Computed values

With r2SCAN with HSE06 band edges, we obtain for F on O's site in Ba3Lu4O9 (R3) (site 9b at 0.0 0.54 0.58) (remark: further charges may be stable) a donor ionization energy (+/0) of 0.39 eV.
With HSE, we obtain for Mg on Al's site next to Sr on La's site in rhombohedral LaAlO3 (R-3c) (remark: the host may rearrange around Mg_Al–Sr_La(+2); a level of Mg_Al–Sr_La may be missing; shallow levels aren't counted) a maximum stable charge of 2 e.
With r²SCAN, we obtain for the 193Ir Mössbauer spectrum of Ca3Ir4Ge13 (Pm-3n) a quadrupolar splitting for Ir of 1.37 mm/s, an electric field gradient (EFG) Vzz at iridium nuclei of 8.86 ×10²¹ V/m² and a (Vxx − Vyy)/Vzz at the Ir site of 0.00.
With r2SCAN with spin–orbit coupling, we obtain for K2LiCrH6 (P-3m1) a Cr orbital moment for magnetization along [0 −0.01 1] of -0.013 μ_B and an orbital magnetic moment of chromium with spins along the a axis of -0.013 μ_B.
Calculations on Mo3IrB3 (Cmcm) with r²SCAN yield an electric field gradient (EFG) Vzz at iridium nuclei of -4.65 ×10²¹ V/m², a (Vxx − Vyy)/Vzz at the Ir site of 0.55, an Ir quadrupolar coupling constant CQ (absolute value) of 91.8 MHz and a highest-frequency Ir NQR line of 48.2 MHz.
With r2SCAN+rVV10, we obtain for Ca3Bi2O (Cmcm) a visible light transmittance of a 10 nm film of 67 %.
With r²SCAN, we obtain for K2RhF8 (C2/m) a net spin moment of 0.00 μ_B/atom.
With r²SCAN, we obtain for the 197Au Mössbauer spectrum of RbNa2Au3P2 (R-3m) a quadrupolar splitting for Au of -5.03 mm/s, an electric field gradient (EFG) Vzz at gold nuclei of -47.4 ×10²¹ V/m² and a (Vxx − Vyy)/Vzz at the Au site of 0.03.
Calculations on low-temperature monoclinic barium bismuthate (P21/c) with HSE06 with spin–orbit coupling yield a conductivity-to-relaxation-time ratio (undoped, most conductive direction, 300 K) of 5.5e-05 ×10¹⁸ per Ω m s, a second-highest principal conductivity over scattering time at 300 K without doping of 3.7e-05 ×10¹⁸ per Ω m s and an undoped conductivity-to-relaxation-time ratio in the third most conductive principal direction at 300 K of 2.7e-05 ×10¹⁸ per Ω m s.
Calculations on AgAlGeS4 (I-4) with r²SCAN yield an rms displacement of Ag along c at 298 K of 0.154 Å, an Ag RMS displacement ⊥ c at 298 K of 0.152 Å, an rms displacement of Al along c at 298 K of 0.103 Å, an Al RMS displacement ⊥ c at 298 K of 0.099 Å, an rms displacement of Ge along c at 298 K of 0.095 Å and a Ge RMS displacement ⊥ c at 298 K of 0.101 Å.
With r2SCAN with spin–orbit coupling, we obtain for Ti4TaIn (C2/m) a magnetocrystalline anisotropy K of 0.60 MJ/m³ and a magnetocrystalline anisotropy energy of 0.10 meV per magnetic atom.
With r²SCAN, we obtain for YAuGe (P63mc) an electric field gradient (EFG) Vzz at gold nuclei of 21.6 ×10²¹ V/m², a (Vxx − Vyy)/Vzz at the Au site of 0.00, an Au quadrupolar coupling constant CQ (absolute value) of 286 MHz and a highest-frequency Au NQR line of 143 MHz.
Calculations on brannerite-type MgV2O6 (C2/m) with r²SCAN yield an e⁻ polaron eff. mass of 9.4 m_e.
Calculations on ordered Ba0.5Sr0.5Te2 (P4/nbm) with HSE06 with spin–orbit coupling yield an intrinsic Seebeck coefficient at 600 K of 7 uV/K and an intrinsic Seebeck coefficient at 900 K of 2 uV/K.
With r2SCAN with spin–orbit coupling, we obtain for FeRh4 (C2/m) a Fe orbital moment for magnetization along [−0.56 0 1] of 0.069 μ_B and an orbital magnetic moment of iron with spins along the b axis of 0.057 μ_B.
Calculations on V3CrCo12 (P4/mmm) with r2SCAN with spin–orbit coupling yield a magnetocrystalline anisotropy K of 0.024 MJ/m³, a magnetocrystalline anisotropy energy of 0.0016 meV per magnetic atom, a magnetic anisotropy field HK of 0.14 T, a magnetic hardness parameter κ of 0.40 and a theoretical (BH)_max of 32 kJ/m³.
With r²SCAN, we obtain for CaLaMgTaO6 (Pc) an e⁻ polaron eff. mass of 8.3 m_e.
Calculations on Ca2NiRuO6 (C2/m) with r²SCAN yield a TCW of 111 K.
With r2SCAN with HSE06 band edges, we obtain for a substitutional Cl impurity at the O site in CuNb13O33 (C2/m) (Wyckoff site 4i, x = 0.2, y = 0, z = 0.53) (remark: further charges may be stable; By its imaginary polar vibration the perfect crystal would distort at 0 K, and these numbers are for the undistorted form) a (+/0) defect level above the top of the valence band of 1.97 eV.
Calculations on SrCuAs2 (P4/nmm) with r²SCAN yield a visible light transmittance of a 10 nm film of 59 %.
With r2SCAN with HSE06 band edges, we obtain for a substitutional Cl impurity at the O site in WSb2O6 (P-1) (2i site, fractional coordinates 0.31, 0.12, 0.44, growth regime where this defect forms most readily) (remark: further charges may be stable) a formation energy (EF = Eg/2) of 0.36 eV.
Calculations on Ti2Mn3Ge (R-3m) with r2SCAN with spin–orbit coupling yield a Ti orbital moment for magnetization along [0.18 0.37 1] of -0.011 μ_B, a Mn orbital moment for magnetization along [0.18 0.37 1] of 0.009 μ_B, an orbital magnetic moment of titanium with spins along the a axis of -0.013 μ_B and an orbital magnetic moment of manganese with spins along the a axis of 0.008 μ_B.
Calculations on Sc2CoPdC (P4/mmm) with r²SCAN yield an antiferromagnetic ordering temperature of 123 K, a molecular-field ordering temperature of 447 K, a TCW of -124 K, a magnon energy bandwidth of 374 meV and a spin-wave velocity vsw (maximum) of 150 km s⁻¹.
Calculations on Ta3VMn2 (P4/mmm) with r2SCAN with spin–orbit coupling yield a magnetocrystalline anisotropy K of 0.13 MJ/m³ and a magnetocrystalline anisotropy energy of 0.072 meV per magnetic atom.
With r²SCAN, we obtain for Ba7Bi(BO3)6 (R-3) a net spin moment of 0.00 μ_B/atom.
Calculations on Ca4AuInPb2 (R-3m) with r²SCAN yield an electric field gradient (EFG) Vzz at gold nuclei of 2.42 ×10²¹ V/m², a (Vxx − Vyy)/Vzz at the Au site of 0.00, an Au quadrupolar coupling constant CQ (absolute value) of 32.0 MHz and a highest-frequency Au NQR line of 16.0 MHz.
With r2SCAN with spin–orbit coupling, we obtain for holes in Ni2W(CN)8 (I4/mcm) (remark: The undoped crystal's own electrons and holes change the coefficient by 10 μV/K or more up to 10¹⁸ per cm³ at 900 K, and the second set's often at heavier doping and lower temperature too. Those values hang on the gap, and on giving electrons and holes the same relaxation time. r2SCAN usually makes a gap too narrow) a maximum power factor per unit relaxation time (PF/τ) at 600 K of 6.6 ×10¹⁰ W/(m K² s) and a maximum power factor per unit relaxation time (PF/τ) at 900 K of 6.4 ×10¹⁰ W/(m K² s).
With r²SCAN, we obtain for UFe5Si3 (P4/mmm) a mean atomic volume of 13.5 Å³/atom.
Calculations on ordered Na1.5Li0.5UTe3 (C2/m) with r2SCAN+rVV10 shifted to the HSE06 gap yield an index of refraction at 589 nm of 1.74.
Calculations on the 193Ir Mössbauer spectrum of Mg2IrAl3 (P63/mmc) with r²SCAN yield a quadrupolar splitting for Ir of -2.96 mm/s, an electric field gradient (EFG) Vzz at iridium nuclei of -19.2 ×10²¹ V/m² and a (Vxx − Vyy)/Vzz at the Ir site of 0.00.
With HSE, we obtain for a substitutional vanadium impurity at the Cu site in CaCuSb (P63/mmc) an acceptor ionization energy (0/-) of 0.16 eV and a (0/-) defect level below the bottom of the conduction band of 0.14 eV.
With r²SCAN, we obtain for the 193Ir Mössbauer spectrum of MgTaNiIr (F-43m) a quadrupolar splitting for Ir of 0.16 mm/s, an electric field gradient (EFG) Vzz at iridium nuclei of 1.05 ×10²¹ V/m² and a (Vxx − Vyy)/Vzz at the Ir site of 0.00.